Simulation summary

Compound; Case; Method; Remark; Harmonic wavenumber (intensity-weighted mean) [cm-1]
SiO2 (amorphous, surface OH: 4.1 nm⁻²); "band of the rock of CH3 bonded to Si (the higher in wavenumber of 2 such; 2 modes per cell) at the reacting site after the step O-H* + SiMe3(OEt) → O-SiMe2(OEt)* + CH4, slab model with a cell area of 1.5 nm²"; PBEsol; "such values missed their lab check in r2SCAN+rVV10; one small patch, and a learned potential made the glass; the product may have lower forms"; 822